Compound	Space group	Case	Method	Remark	Result
clean (110) facet of Mo	-	reaction C2H3O* + H2 → C2H4O + H* at a full inhibitor layer of acetic acid (bound by AcOH → C2H3O* + O* + ½ H2; 3.9 per nm²), A = 1.54 nm² per cell	r2SCAN+rVV10	this method missed its lab check on layers' densities and losses	energy barrier with respect to the adsorbed state 0.30 eV; apparent barrier (transition state vs. separated reactants) 0.22 eV; final-state energy with products adsorbed, relative to reactants at infinite separation -0.51 eV; reaction energy between isolated reactants and isolated products 1.03 eV; ΔE<sub>rxn</sub> (separated reactants → separated products, surface annealed) 0.88 eV; desorption energy of the gaseous by-product 1.54 eV
an isolated pair of neutral He and N atoms	-	lowest electronic state found, head-on collision, by centre-of-mass energy	scalar-relativistic ωB97M-V	not checked against measurements	apsis of the collision at 1000 eV 0.1141 Å; apsis of the collision at 3000 eV 0.0505 Å
SiHCl<sub>3</sub>* → SiHCl<sub>2</sub>* + Cl* on the Si-terminated tetragonal WSi<sub>2</sub>(112) surface	-	-	harmonic transition-state theory on RPBE//rev-vdW-DF2	-	log10 of the backward rate constant in site⁻¹ s⁻¹ at 300 °C and unit coverages -5.2; log10 γ at 300 °C, γ = reaction probability per gas-surface collision -12.1
titanium aluminide	#123	free-standing [100] nanowire (d = 0.45 nm), indices of the four-atom cell, 4 atoms per repeat, as Al2Ti2, 300 K, current along the wire	DFT (r2SCAN)	not checked against measurements; magnetic here, unlike the bulk, perhaps spuriously	conductance in the ballistic limit 1.19 G₀; ballistic conductance normalised to cross-sectional area 0.569 ×10¹⁵ S/m²; Sharvin conductance per unit area relative to the bulk value 0.667; conductivity ratio σ/σ<sub>bulk</sub> assuming equal, constant relaxation times 0.404; majority-spin ballistic conductance fraction G<sub>maj</sub>/(G<sub>maj</sub> + G<sub>min</sub>) 0.0 %
baddeleyite (zirconia)	-	Rh<sub>Zr</sub> defect, net spin moment: 2 μB for charge +1, 1 μB for charge 0	HISS	the carrier changes its orbital on the way; the host also self-traps holes; such barriers missed their lab check, and real ones can be far lower	classical hole-capture energy barrier from the crossing of the configuration-coordinate curves, initial charge 0 0.05 eV; hole capture barrier from Marcus theory (initial charge state 0) 0.02 eV
clean (111) facet of Cu	-	reaction [C4H9S]* + Hf(NMe2)4 → NMe2* + [C4H9S]Hf(NMe2)3 (Hf(NMe2)4 = tetrakis(dimethylamido)hafnium) at a full inhibitor layer of butanethiol (bound by BuSH → C4H9S* + ½ H2; 6.1 per nm²), less one molecule per cell,, A = 1.48 nm² per cell	r2SCAN+rVV10	not checked against measurements; a surface atom is drawn up, over an unknown barrier; an inhibitor lifts off the surface, over an unknown barrier; from a constrained structure, not a true saddle	apparent barrier (transition state vs. separated reactants) 2.81 eV; energy barrier with respect to the adsorbed state 3.51 eV
F-covered α-cristobalite SiO<sub>2</sub>(101), 4.9 F per nm²	-	ligand transfer F* + SiCl2(CH3)2 → Cl* + SiFCl(CH3)2, which hands Cl to a top Si atom (originally bonded to 3 O and 1 F), surface area of 1.63 nm² per cell	r2SCAN+rVV10	-	r(Cl-Si) at the TS, bond formed 2.44 Å; r(Si-F) at the TS, bond formed 1.93 Å; interatomic Si-Cl distance in the activated complex (bond cleaved by the reaction) 2.49 Å; interatomic F-Si distance in the activated complex (bond cleaved by the reaction) 1.71 Å; lower-bound estimate of the imaginary harmonic frequency at the transition state 102 1/cm
thermal ALD of IrSi on Si-terminated IrSi(011) (axes b < a < c) from IrCp(CO)2, then SiH2Cl2	-	doses: 10 Pa for 2 s then 100 Pa for 10 s, with 5 s purges	a mean-field microkinetic model on optB88-vdW//rev-vdW-DF2 (worse than guessing on published processes)	this model missed its lab check; growth from the precursor alone may be false; the precursor already loosens a ligand as it lands; the model has no sink for the precursor's carbon, so any that stays limits growth; some by-products' volatility is assumed; self-limited growth, off the film's composition, with solid C favoured	net Ir gain per ALD cycle at a substrate temperature of 300 °C 0.56 atoms/nm²; net Si gain per ALD cycle at a substrate temperature of 300 °C 0.18 atoms/nm²
interstitial O<sub>2</sub> in amorphous Ga-Zn-O (Ga:Zn = 1:5)	-	void-adjacent site, q = 0 geometry: triplet O<sub>2</sub>, d(O–Zn) = 2.49 Å, no metal bond on the second O	DD-PBE0	a learned potential made the glass; not checked against measurements, and a related check on crystals missed; one site in one model	E<sub>c</sub> − ε(0/2-) 0.98 eV; E<sub>c</sub> − ε(0/-) 1.02 eV; E<sub>c</sub> − ε(-/2-) 0.93 eV
Mo((CH3)3CN)2N adsorbed on Mo/N-terminated β-Mo2N(001)	-	-	RPBE//rev-vdW-DF2	the same calculation in rev-vdW-DF2 missed its lab check; the program warned about an electronic state	ΔE<sub>form</sub> (ref. Mo(s), CH<sub>4</sub>(g), NH<sub>3</sub>(g), H<sub>2</sub>(g)) 7.57 eV
amorphous In-Zn-O with In:Zn = 1:2	-	O atom (neighbours Zn at 1.99 Å (which has 5 O), Zn at 2.00 Å (4 O), Zn at 2.01 Å (4 O), In at 2.15 Å (5 O); 2.54 Å from the defect) at interstitial H (charge -1; as H on metal; nearest metals Zn at 1.6 Å, Zn at 1.8 Å, Zn at 2.3 Å, Zn at 3.1 Å and In at 3.3 Å)	HSE06 on r2SCAN geometries	such values missed their lab check; a learned potential made the glass; usually not the lowest form at this charge; includes a lasting rearrangement of the glass	¹⁷O NMR quadrupolar coupling parameter C_Q -2.18 MHz; η<sub>Q</sub> 0.76
loss of SH from ScCl<sub>2</sub>(SH) to give ScCl<sub>2</sub> in the gas phase	-	-	PBE0-D3(BJ)//ωB97X-D3(BJ)	not checked against measurements	dissociation energy at 0 K 4.00 eV
amorphous In-Zn-O with In:Zn = 1:1	-	In atom (neighbours O at 2.07, 2.11, 2.12, 2.18 and 2.52 Å; nearest metal In at 3.10 Å; 2.43 Å from the defect) at an O vacancy (charge +1; the missing O was bonded to 4 In; nearest metals In at 2.1 Å, In at 2.3 Å, In at 2.4 Å, In at 2.4 Å and Zn at 3.3 Å)	DFT (r2SCAN)	a learned potential made the glass; it may ionize in a larger cell; this form is never the stable one in HSE06	local s spin magnetization inside the PAW sphere 0.007 electrons; p-projected spin density integrated over the atomic PAW sphere 0.001 electrons; n<sub>d</sub>↑ − n<sub>d</sub>↓ in the atom's PAW sphere 0.002 electrons
bare TiN(100)	-	ordered monolayer of the carboxylic acid C11H5F17O2 (R-COOH → RCOO* + ½ H2, R = 1H,1H,2H,2H-perfluorodecyl), 2.8 molecules per nm², 1 per cell	BEEF-vdW on rev-vdW-DF2 geometries	this kind of calculation missed its lab check; such changes were mostly too negative	work function change upon coating 1.00 eV
amorphous In-Ga-Zn oxide (In:Ga:Zn = 5:1:3)	-	O atom (bonded to 3 In; to 4 In without the defect; 2.39 Å from the defect) at an O vacancy holding one H (charge +1; as H on metal; the missing O was bonded to 3 In and 1 Zn; nearest metals In at 1.9 Å, In at 2.5 Å, In at 2.5 Å, Zn at 2.6 Å and In at 3.3 Å)	DFT (r2SCAN)	not checked against measurements; a learned potential made the glass; includes a lasting rearrangement of the glass; without the cell's charged background, about 0.2 eV higher per unit of positive charge; with the core hole its sign may differ	O 1s XPS binding energy shift (initial-state approximation) referenced to the mean of all O sites in the defect-free film -0.80 eV; initial-state chemical shift of the O 1s XPS binding energy from the same atom's defect-free value -0.19 eV
SiH<sub>3</sub>OC(CH<sub>3</sub>)(CHC(CH<sub>3</sub>)(O))(a) → SiH<sub>2</sub>OC(CH<sub>3</sub>)(CHC(CH<sub>3</sub>)(O))(a) + H(a) on rhodium(211)	-	-	harmonic transition-state theory on r2SCAN+rVV10//rev-vdW-DF2	the same calculation in rev-vdW-DF2 missed its lab check on barriers; it probably has a faster way to split; the saddle is mainly another motion than the bond's breaking; the slab's lower magnetic state isn't used	log10 of the backward rate constant in site⁻¹ s⁻¹ at 300 °C and unit coverages -7.9; log10 γ at 300 °C, γ = reaction probability per gas-surface collision 0.0
(2×1)-reconstructed Si(100) surface with each dimer atom capped by a single H	-	ordered monolayer of the alkene C8H7F9 (Si-H* + R-CH=CH2 → Si-CH2CH2R*, R = 1H,1H,2H,2H-perfluorohexyl), Γ = 3.38 molecules nm⁻², 2/cell	rev-vdW-DF2	this kind of calculation missed its lab check	height of the monolayer's topmost atom above that of the uncoated surface, excluding hydrogen atoms 9.3 Å
reaction Rh(C2H4)2(Cp)* → Rh(C2H4)2* + (Cp)* on Al/Rh-terminated RhAl(110)	-	-	rev-vdW-DF2	this method puts whole depositions too far uphill	ΔE of reaction with adsorbates at infinite separation -1.51 eV
non-crystalline InGaZnO<sub>4</sub> formed by cooling at 3 kelvin per picosecond	-	O atom (bonded to 1 In, 1 Ga and 2 Zn at 1.88 to 2.23 Å), melt-quench model no. 1, without defects	r2SCAN with semicore states	such values missed their lab check; a learned potential made the glass	¹⁷O NMR quadrupolar coupling parameter C_Q -2.30 MHz
BMe3 adsorbed on bare RuAl(110)	-	coverage 1.00 per nm², intact	r2SCAN+rVV10	-	min. d(B–Ru), adsorbate B to surface Ru 2.58 Å; min. d(C–Ru), adsorbate C to surface Ru 2.39 Å; min. d(H–Ru), adsorbate H to surface Ru 1.85 Å; largest change in B-C bond length on adsorption 0.079 Å; largest change in C-H bond length on adsorption 0.079 Å
S-for-Al substitution at the CSL interface of NiAl(110) and WC-type TaN(0001) (Ta-terminated)	-	substitutional at the most loosely packed Al site, 1.51 nm² per solute, 13:20 supercell matching, rotation 16.1°, in-plane strain in TaN of 1.5% and -0.6%	DFT (r2SCAN)	not checked against measurements; an idealized interface, with no sites tried inside the TaN	segregation energy E<sub>seg</sub> (zero: solute substituting in bulk NiAl, negative: bound) -1.69 eV
oxidative addition reaction Rh(CH<sub>2</sub>CHCH<sub>2</sub>)(CO)<sub>2</sub> + HCl → RhH(CH<sub>2</sub>CHCH<sub>2</sub>)Cl(CO)<sub>2</sub> in the gas phase	-	-	transition-state theory with Eckart tunneling on ωB97M-V//ωB97X-D3(BJ)	this method missed its lab check on rates; may be far slower at low pressure	common logarithm of the high-pressure limiting rate coefficient in cm³ molecule⁻¹ s⁻¹ at 100 °C -21.6; common logarithm of the high-pressure limiting rate coefficient in cm³ molecule⁻¹ s⁻¹ at 200 °C -19.8; common logarithm of the high-pressure limiting rate coefficient in cm³ molecule⁻¹ s⁻¹ at 300 °C -18.6; common logarithm of the high-pressure limiting rate coefficient in cm³ molecule⁻¹ s⁻¹ at 400 °C -17.7
the gas-phase dissociative electron attachment e⁻ + RhHCl2 → RhCl2⁻ + H	-	-	CCSD(T)//ωB97X-D3(BJ)	not checked against measurements; a ground state's spin is unsure	0 K thermochemical threshold energy -1.00 eV
thermal ALD of PtSi on Si-terminated PtSi(011) (axes b < a < c) from Pt(CH3)2(cod), then SiCl4, then H2	-	doses: 10 Pa for 2 s then 100 Pa for 10 s then 100 Pa for 10 s, with 5 s purges, cod: 1,5-cyclooctadiene	a mean-field microkinetic model on RPBE//rev-vdW-DF2 (worse than guessing on published processes)	this model missed its lab check; growth from the precursor alone may be false; the model has no sink for the precursor's carbon, so any that stays limits growth; some by-products' volatility is assumed; no growth of PtSi, with solid C favoured; that may be false, as this functional puts deposition too far uphill; not yet steady	net Pt gain per ALD cycle at a substrate temperature of 200 °C 0.00 atoms/nm²; net Si gain per ALD cycle at a substrate temperature of 200 °C 0.00 atoms/nm²; net Pt gain per ALD cycle at a substrate temperature of 300 °C 0.0056 atoms/nm²; net Si gain per ALD cycle at a substrate temperature of 300 °C 0.00 atoms/nm²